Rh on Ga's site in InGaZnO4 [P2/m] (Ga and Zn ordered in rows, charge +2, atom: Ga with 5 O at 1.86 to 2.42 Å, 3.2 Å from the defect) was studied in HSE06 ΔSCF on r²SCAN geometries (remark: such values missed their lab check, which had only other elements), where its core-level Ga 2p binding-energy shift (relative to the perfect crystal) equals 0.95 eV.